Computed values

HSEsol run on Li2ZnSiSe4 [Pc] finished: magnetic moment = 0.00 Bohr magnetons per atom
r2SCAN+rVV10 run on NaBSe3 [Cc], no spin finished: calculated direct gap Eg^dir = 1.52 eV
r²SCAN run on Li2InGa [P63/mmc] finished: crystallographic density Dx = 4.27 g/cm³, cohesion energy = 2.41 eV per atom, DOS at the Fermi level = 0.097 per eV per atom
r2SCAN+U run on K2Mn3F12 [R-3m] (remark: the magnetic order is undecided) finished: magnetic moment = 0.65 Bohr magnetons per atom
HSEsol run on RbZn3ScS5 [R3m] finished: calculated band gap Eg = 2.77 eV
HSE06 run on TlAlGeO4 [P31c] finished: calculated band gap Eg = 5.30 eV
PBE run on ScFe2Rh5 [P4/mmm] finished: V/N = 14.2 Å3/atom
r²SCAN run on NiAuSnBi [P3m1] finished: V/N = 21.0 Å3/atom
r2SCAN+U run on AgVF4 [P21/c] finished: crystallographic density Dx = 4.77 g/cm³
r2SCAN+rVV10 run on CdZnCl4 [Cmcm] finished: calculated band gap Eg = 3.53 eV
r2SCAN+D4 run on PH3 [Pnma] finished: V/N = 13.7 Å3/atom
PBEsol+DMFT at 600 K with U = 6.7 eV and a fixed double counting run on Ni4Zn [I4/m], u: 6.7, double counting: fixed, kelvin: 600 finished: share of the density of states projected onto magnetic ions at the poorer gap edge in dynamical mean-field theory (0 if there is no gap or a wide band sets it) = 0.0 %